substitutional fluorine impurity (F_O) in amorphous In-Ga-Zn-O of composition In:Ga:Zn = 1:4:1, at an O site originally bonded to Ga at 1.87 Å, Ga at 2.10 Å, In at 2.18 Å | DFT-HSE06 (remark: a learned potential made the glass; not checked against measurements; one site in one model; one of its charges may have a lower form) | transition level below conduction band (+1/-1): -1.02 eV
interstitial O in amorphous InGaZnO4 (cooled at 270 K/ps), at a site where it rests at charge 0 as a peroxide ion, with O bonded to In at 2.15 Å, In at 2.21 Å, Zn at 2.36 Å, and O bonded to Zn at 1.99 Å, Zn at 2.12 Å | DD-PBE0 (remark: a learned potential made the glass; not checked against measurements, and a related check on crystals missed; one site in one model) | transition level below conduction band (0/-2): 1.31 eV | transition level above valence band (0/-2): 2.19 eV
Cl on N's site beside Cl on N's site in free-standing monolayer h-BN | dielectric-dependent range-separated hybrid r2SCAN (remark: the same atoms are lower as another defect; the conduction band edge is a weakly bound state; an unsure charge correction; such values missed their lab check) | transition level below conduction band (+2/+1): 6.91 eV
interstitial O in amorphous In-Ga oxide (In:Ga = 2:1), at a site where it rests at charge 0 as a peroxide ion, with O bonded to Ga at 1.92 Å, In at 2.18 Å, and O bonded to In at 2.15 Å, In at 2.26 Å | DFT-HSE06 (remark: a learned potential made the glass; not checked against measurements, and a related check on crystals missed; a single hole may be bound too weakly; one site in one model) | transition level below conduction band (0/-1): 0.33 eV | transition level below conduction band (-1/-2): 1.26 eV | transition level above valence band (0/-1): 2.10 eV | transition level above valence band (-1/-2): 1.18 eV
interstitial H in a non-crystalline In-Ga-Mg mixed oxide (In:Ga:Mg = 1:1:1 by moles of metal), 154-atom sample no. 2 | HSE06 (relaxed in HSE06) (remark: a learned potential made the glass; not checked against measurements; the RPA puts such levels lower in energy) | transition level below conduction band (+1/-1, between each charge's most stable site, counting only the hydride at -1): -0.46 eV | transition level below conduction band (+1/-1, between each charge's most stable site): -0.12 eV
a-In-Ga-O (In:Ga = 3:1) containing an O_i defect, at a site where it rests at charge 0 as a peroxide ion, with O bonded to Ga at 2.07 Å, In at 2.25 Å, In at 2.61 Å, and O bonded to In at 2.05 Å, In at 2.19 Å | HISS (remark: a learned potential made the glass; not checked against measurements, and a related check on crystals missed; a single hole may be bound too weakly; one site in one model; includes a lasting rearrangement of the glass; a lower form of another sort isn't counted) | transition level below conduction band (-1/-2): 0.99 eV | transition level above valence band (-1/-2): 2.24 eV
an O vacancy in amorphous Ga2O3, 180-atom sample no. 2 | DFT-r2SCAN (remark: a learned potential made the glass; not checked against measurements; the RPA puts such levels lower in energy) | transition level below conduction band (+2/0, between each charge's most stable site): 0.02 eV
Cl-doped amorphous Ga-Zn-O (one Cl_O, Ga:Zn = 2:1), mean over sites | DFT-HSE06 (remark: a learned potential made the glass; not checked against measurements; some of its traps are shallow in r2SCAN, and may ionise in a larger cell) | transition level below conduction band (+1/-1): -0.13 eV
V_O filled by one H in amorphous In-Al-O, In:Al = 2:1, mean over sites | DD-PBE0 (remark: a learned potential made the glass; not checked against measurements; some of its traps are shallow in r2SCAN, and may ionise in a larger cell; at some sites another trap is over 1 eV lower) | transition level below conduction band (+1/-1): -0.24 eV | transition level below conduction band (+1/-1, after any downhill hop at each charge): -0.35 eV
N-doped amorphous In-Zn-O (one N_O, In:Zn = 5:1), at an O site originally bonded to In at 2.05 Å, In at 2.09 Å, In at 2.09 Å | HSE06 (relaxed in HSE06) (remark: a learned potential made the glass; not checked against measurements, and a related check on crystals missed; one site in one model; may include the glass's own relaxation; includes a lasting rearrangement of the glass) | transition level below conduction band (+1/0): -0.04 eV | transition level below conduction band (0/-1): 0.77 eV | transition level above valence band (+1/-1): 1.47 eV | transition level above valence band (+1/0): 1.87 eV | transition level above valence band (0/-1): 1.07 eV
interstitial O in a non-crystalline In-Ga-Zn mixed oxide (In:Ga:Zn = 2:1:3 by moles of metal), at a site where it rests at charge 0 as a peroxide ion, with O bonded to Ga at 1.91 Å, In at 2.38 Å, and O bonded to Zn at 2.01 Å, Zn at 2.02 Å, Zn at 2.15 Å | DFT-r2SCAN (remark: a learned potential made the glass; not checked against measurements, and a related check on crystals missed; a single hole may be bound too weakly; one site in one model; includes a lasting rearrangement of the glass) | transition level below conduction band (-1/-2): 0.81 eV | transition level above valence band (-1/-2): 0.19 eV